Simulation summary

Si(CH3)2(OH)–OSi(OH)3 + HF·H3O⁺ (aqueous Si–O cleavage, low-k OSG cluster model), direct mechanism with no adduct intermediate, 3 additional explicit waters, preformed etchant complex at 1 mol/L
functional: ωB97M-V/SMD//B3LYP-D4
remark: this method missed its lab check
ΔG‡ component at 25 °C from the electronic energy in vacuum: 21.3 kJ mol⁻¹
continuum solvation contribution to the Gibbs energy of activation at 25 °C: -12.5 kJ mol⁻¹
ΔH_therm contribution to ΔG‡(25 °C): 0.2 kJ mol⁻¹